First-principles data

| Compound | Case | Functional | Remark | BE(Ru 3d5/2) relative to the Fermi edge with single-line experimental calibration [eV] | XPS chemical shift of Ru 3d5/2 from the substrate component [eV] |
|---|---|---|---|---|---|
| clean Ru(0001) surface | surface Ru atom (bonded to 9 Ru, and to Cl of the adsorbate; level with the adsorbate-free surface's top heavy atom; one of 3 alike) beside intact adsorbed SiCl4, adsorbed at a surface density of 0.99 × 10¹⁴ per cm² | RPBE ΔSCF on r2SCAN+rVV10 geometries | its lab check passed, but had no case like this; at best metastable, as a reacted form is lower | 279.67 | -0.32 |